{"compound": "2H-WS2", "space_group": "P63/mmc, #194", "system": "uniaxial strain ∥ [11-20]: +2.25%", "method": "r²SCAN+rVV10", "strain-induced change in total energy [meV atom⁻¹]": 6.424, "uniaxial tensile stress (negative in compression) [GPa]": 4.993}
{"compound": "In6As5N", "space_group": "P31m, #157", "system": "-1% biaxial strain parallel to (10-10)", "method": "r²SCAN+D4", "strain-induced change in total energy [meV atom⁻¹]": 1.844, "mean in-plane normal stress in the tension-positive convention [GPa]": -1.198}
{"compound": "Pt4AgTiCu4", "space_group": "Pmmm, #47", "system": "-4.5% biaxial strain parallel to (100)", "method": "CHGNet 0.3.0 (machine-learned potential)", "strain-induced change in total energy [meV atom⁻¹]": 28.41, "mean in-plane normal stress in the tension-positive convention [GPa]": -7.086}
{"compound": "zinc blende AlSb", "system": "-1.2% biaxial strain parallel to (001)", "method": "rSCAN", "strain-induced change in total energy [meV atom⁻¹]": 2.439, "mean in-plane normal stress in the tension-positive convention [GPa]": -1.105}
{"compound": "CoBiS", "space_group": "Pmn21, #31", "system": "+2.25% biaxial strain parallel to (010)", "method": "DFT-HSE06", "strain-induced change in total energy [meV atom⁻¹]": 11.52, "mean in-plane normal stress in the tension-positive convention [GPa]": 4.359}
{"compound": "Cu3TaS3Te", "space_group": "R3m", "system": "+3.38% shear strain between [0001] and [1-100]", "method": "DFT-r2SCAN", "strain-induced change in total energy [meV atom⁻¹]": 2.612, "shearing stress (τ) [GPa]": 1.121}
{"compound": "ZnCd4S2Se3", "space_group": "R3m, #160", "system": "+1% biaxial strain parallel to (0001)", "method": "r²SCAN+rVV10", "strain-induced change in total energy [meV atom⁻¹]": 1.446, "mean in-plane normal stress in the tension-positive convention [GPa]": 0.888}
{"compound": "In2Ga3P4Sb", "space_group": "R3m, #160", "system": "-0.8% biaxial strain parallel to (0001)", "method": "SOGGA", "strain-induced change in total energy [meV atom⁻¹]": 1.501, "mean in-plane normal stress in the tension-positive convention [GPa]": -1.201}